When yttrium zirconium nitride (Y₂ZrN₃) (space group No. 139) is calculated with r2SCAN, Reuss's bound at 300 K, the BR (300 K, r2SCAN) is 185.6 GPa.
We ran r2SCAN on magnesium indium selenide (Mg₃In₂Se₆) (space group No. 164) and found that its formation enthalpy is -1.11 eV atom⁻¹.
When Pb2TiO4 (space group Pnma) is calculated with HSE06, the formation enthalpy is -1.92 eV atom⁻¹.
We ran AMSET (on r2SCAN's bands) on 6H-perovskite Ba₃MgO₉Sb₂ and found that its μe in the photodiode is 35.5 cm²/(V s) and its mobility μp of holes in the photodiode material is 3.5 cm²/(V s).
When strontium silver scandium sulfide (Sr₂Ag₅ScS₆) (space group No. 12) is calculated with HSE06, with r2SCAN's spin-orbit correction, the calculated photodiode Eg is 2.06 eV.
We ran r2SCAN on copper magnesium oxide (CuMgO₂) (space group No. 67) and found that its shear modulus μ is 90 GPa and its tensile modulus is 227 GPa.
When Cu₂MgSe₄Si (space group No. 121) is calculated with r2SCAN, the calculated VBM–CBM gap is 1.24 eV.
When B₂O₆SrZr (space group No. 148) (temperature: 300) is calculated with HSE06, the largest principal value of the lattice thermal conductivity tensor at 300 K (HSE06, phonon BTE) is 5.28 W/m·K, the HSE06-BTE average κ_lat at 300 K with no isotope scattering is 4.75 W/m·K, the 4ph share of the total scattering rate of heat-carrying phonons at 300 K (HSE06 phonon BTE) is 8.5 %, the phonon mean free path at 50% cumulative lattice thermal conductivity at 300 K (BTE, HSE06) is 19.2 nm, the lattice thermal conductivity κa at 300 K (Boltzmann transport, HSE06 hybrid functional) is 5.28 W/m·K and the phononic thermal conductivity κph parallel to the crystallographic b axis at 300 K from the BTE at the HSE06 level is 5.28 W/m·K.
When Ag3VTe4 (space group P-43m) is calculated with r2SCAN+rVV10, the calculated minimum vertical gap between the valence and conduction bands is 0.91 eV.
When HgCdTeSe (space group R3m) is calculated with HSE06+D3, the calculated minimum vertical gap between the valence and conduction bands is 0.17 eV, the calculated electronic band gap Eg with SOC included is 0.00 eV, the mass density is 7.03 g/cm3 and the energy above the convex hull of competing phases is 71 meV atom⁻¹.
When praseodymium disilicide (space group No. 141) is calculated with r2SCAN, the shear modulus μ is 34.1 GPa and the tensile modulus is 90.2 GPa.
When Ti₂Pt₃ intermetallic (space group No. 63) is calculated with r2SCAN, the shear modulus μ is 58 GPa and the tensile modulus is 159 GPa.
We ran r2SCAN on Tm2Mn3Ge5 (space group P4/mnc) and found that its volume per atom is 17.2 Å3/atom.
When Bi₄Sb₃Te (space group No. 6) is calculated with r2SCAN+rVV10, the bulk modulus is 39 GPa.
We ran r2SCAN on strontium cobalt arsenide (SrCo₂As₂) (space group No. 139) and found that its shear modulus μ is 42 GPa and its tensile modulus is 105 GPa.
When Ag₂CdGeTe₄ (space group No. 82) is calculated with strained cells' levels (r2SCAN, without spin-orbit coupling), the deformation potential constant for holes is 2.8 eV.